Calculated properties

At the r²SCAN+rVV10 level, the Zr(10-10) [P63/mmc]/SrZn2As2(10-11) [P-3m1] interface shows a smallest cross-interface atomic separation of 2.79 Å and a dipole potential step across the interface of 0.890 eV.
At the r²SCAN+rVV10 level, the W(110) [Im-3m]/Cu3Ge(100) [Pmmn] interface shows a work of separation per unit area of 3.90 J/m², a smallest cross-interface atomic separation of 2.48 Å and a Φ(W) − Φ(Cu3Ge) of 0.122 eV.
According to r²SCAN+rVV10, a film of Zr(0001) on antifluorite-type Li2O(110) (remark: this method failed a lab check: a work of adhesion's change between two substrates) has an interface separation energy of 1.78 J/m², an effective work of adhesion min(W_sep, 2γ_metal) of 1.78 J/m² and an equilibrium wetting angle θeq of 95.2 deg.
At the r²SCAN+rVV10 level, the AlAs(110) [F-43m]/WSe2(0001) [P63/mmc] interface shows a work of separation per unit area of 0.239 J/m², a smallest cross-interface atomic separation of 3.47 Å and a dipole potential step across the interface of 0.0148 eV.
According to r²SCAN+rVV10 with HSE06 band edges, Fm-3m Na2Se(111) on I-42d CuGaSe2(110) has a VBM of Na2Se relative to CuGaSe2 of -0.835 eV and a CBM of Na2Se relative to CuGaSe2 of 0.748 eV.
According to r²SCAN+rVV10 with HSE06 band edges, ZnSnSb2(101) [I-42d] deposited on MoTe2(0001) [P63/mmc] has a VBM of ZnSnSb2 relative to MoTe2 of 0.948 eV and a CBM of ZnSnSb2 relative to MoTe2 of 0.102 eV.
At the r²SCAN+rVV10 with HSE06 band edges level, Pm-3m RuAl(100) on Cmcm Sr2Ta2O7(010) (remark: this method failed a lab check: a barrier's change between two metals on one substrate) shows an n-type Schottky barrier height of -0.102 eV and a p-type Schottky barrier height of 4.46 eV.
According to r²SCAN+rVV10, a film of Sr(111) on rock salt-type KCl(001) has an interlayer distance at the interface of 3.43 Å.
According to r²SCAN+rVV10, W(110) on ZrO2(110) (polar orthorhombic hafnia structure) (remark: this method failed a lab check: a work of adhesion's change between two substrates) has an interface separation energy of 1.99 J/m², an effective work of adhesion min(W_sep, 2γ_metal) of 1.99 J/m² and an equilibrium wetting angle θeq of 119 deg.
At the r²SCAN+rVV10 with HSE06 band edges level, an Ag2F(10-10) [P-3m1]/ZnSe(110) [F-43m] Schottky contact (remark: this method failed a lab check: a barrier's change between two metals on one substrate) shows an n-type Schottky barrier height of 1.43 eV and a p-type Schottky barrier height of 0.916 eV.
At the r²SCAN+rVV10 with HSE06 band edges level, CaS(100) [Fm-3m] deposited on Sb2S3(100) [Pnma] shows a VBM of CaS relative to Sb2S3 of 0.267 eV and a CBM of CaS relative to Sb2S3 of 1.88 eV.
At the r²SCAN+rVV10 level, a film of Sn(100) on orthorhombic perovskite-type LaInO3(100) (remark: this method failed a lab check: a work of adhesion's change between two substrates) shows an interface separation energy of 1.00 J/m², an effective work of adhesion min(W_sep, 2γ_metal) of 1.00 J/m² and an equilibrium wetting angle θeq of 46.7 deg.
At the r²SCAN+rVV10 level, P63/mmc Ti2AlC(0001) on Fd-3m ZnGa2O4(111) (remark: this method failed a lab check: work of separation) shows a work of separation per unit area of 3.54 J/m².
According to r²SCAN+rVV10, the Sn(101) [I41/amd]/Ti2GaC(10-10) [P63/mmc] interface, coincidence cell 3 has a work of separation per unit area of 1.68 J/m², a smallest cross-interface atomic separation of 2.30 Å and a Φ(Sn) − Φ(Ti2GaC) of 0.0100 eV.
At the r²SCAN+rVV10 with HSE06 band edges level, HfSe3(001) [P21/m] deposited on Ca2Ta2O7(110) [Fd-3m] shows a VBM of HfSe3 relative to Ca2Ta2O7 of 0.178 eV and a CBM of HfSe3 relative to Ca2Ta2O7 of -2.71 eV.
At the r²SCAN+rVV10 with HSE06 band edges level, Ga2Te5(121) [I4/m] deposited on CuI(100) [F-43m] shows a VBM of Ga2Te5 relative to CuI of -0.769 eV and a CBM of Ga2Te5 relative to CuI of -1.83 eV.